Calculated properties

## ordered Hg0.375Zn0.625S0.75Se0.25 (P3m1, #156), +0.8% biaxial strain in the (0001) plane
MACE-MPA-0 (machine-learned potential) results
energy relative to the unstrained cell: 0.839 meV/atom
mean in-plane stress, positive in tension: 0.712 GPa

## BaCuAg2In (I4mm, #107)
r²SCAN results
density of states within about 0.2 eV of the Fermi level: 0.446 states/eV per atom

## Mo2Co3Si (P63/mmc, #194)
PET-OMat-S (machine-learned potential) results
bulk modulus: 232 GPa

## Zr2Pt2S6TeSe (P1)
HSE06+D3(BJ) results
remark: doubtful: it includes the strain energy of another functional's geometry
formation energy: -1.06 eV/atom

## Fe3CoPtNi5 (Pm, #6)
PBEsol results
magnetic moment: 1.35 μB/atom

## FeIr3 (Pm-3m, #221)
PBEsol+SOC results
magnetic moment: 0.00 μB/atom

## Sc5BiTe4 (Immm, #71)
SCAN+rVV10 results
volume: 25.5 Å³/atom

## CoCu5Ni2 (I4/mmm)
PBEsol results
bulk modulus: 188 GPa

## Li2CdSiS2Se2 (C2, #5)
PBEsol results
transverse speed of sound in a polycrystal: 2.156 km/s
elastic Debye temperature: 258.0 K

## SnSi5N8 (I-4), on the lattice of GeSi5N8
PBEsol results
remark: without LO-TO splitting
highest zone-center phonon: 1043 cm-1

## MoRu6 (C2/m, #12), -0.8% biaxial strain in the (001) plane
SevenNet-l3i5 (machine-learned potential) results
volume: 14.1 Å³/atom

## Pb3CdSe2Te2 (R-3m, #166), -1.5% biaxial strain in the (11-20) plane
PBEsol results
electron effective mass: 0.15 m_e

## LaAsSb (P4/nmm, #129)
LDA results
remark: doubtful: it includes the strain energy of another functional's geometry
formation energy: -0.93 eV/atom

## TaIrCo4 (F-43m), +1.5% biaxial strain in the (001) plane
PBEsol results
density: 13.98 g/cm³
mean distance to the nearest neighbour: 2.445 Å
shortest distance from Co to its first shell of neighbours: 2.315 Å
longest distance from Co to its first shell of neighbours: 2.372 Å
strain normal to the (001) plane: -1.350 %

## NiCo2Ge2 (P4/mbm, #127)
PBEsol results
calculated band gap: 0.00 eV

## CdMn3Se2Te2 (R3m, #160), at 1 GPa
HSE06 results
remark: not the ground state
magnetic moment: 1.88 μB/atom

## V6C3B (R3)
r²SCAN results
density: 5.630 g/cm³
mean distance to the nearest neighbour: 2.009 Å
lattice constant a: 5.114 Å
lattice constant c: 13.77 Å
mean distance from the B site to its 6 nearest neighbours: 2.089 Å

## Y7Ni2TeSe (Imm2, #44), +1% uniaxial strain along [001], other dimensions held
SOGGA results
remark: doubtful: the average over energy may be far from the value at the Fermi level itself, and can even change the other way
density of states within about 0.4 eV of the Fermi level: 0.933 states/eV per atom

## AgBaCoH6 (F-43m, #216)
MACE-MPA-0 (machine-learned potential) results
remark: without LO-TO splitting
highest zone-center phonon: 1766 cm-1

## Ta2WN3 (P-6, #174)
r²SCAN results
density of states within about 0.2 eV of the Fermi level: 0.365 states/eV per atom

## TiMo2TaSi4 (Pmm2), -2.4% biaxial strain in the (100) plane
vdW-DF3-opt1 results
remark: doubtful
density of states within about 0.2 eV of the Fermi level: 0.473 states/eV per atom

## U2Cu2In (P4/mbm, #127)
PBEsol results
remark: not the ground state
lowest optical phonon at the zone centre (negative if imaginary): 23.46 cm⁻¹

## Sc2Rh6B (Fm-3m)
r²SCAN-L results
volume: 14.3 Å³/atom

## Fe3GaIn2 (P4/mmm, #123)
PBEsol results
bulk modulus: 121 GPa